Simulation summary

Formula; Space group; Method; Calculated lowest direct bandgap [eV]
NaTiON; Pbcm; HSE06; 0.95
Sr2SbBr; #166; r2SCAN; 1.40
Sr2LuNbO6; P21/c; HSE06; 4.88
RbTaB2O6; #8; r2SCAN; 4.46